Computed values

LAK predicts that Ta2WVC4 (Cmmm) has a density of states within about 0.2 eV of the Fermi level of 0.427 states/eV per atom.

PBEsol gives Mg3PCl3 (Pm-3m) (remark: doubtful) a hole mass (harmonic mean over directions) of 0.652 m_e.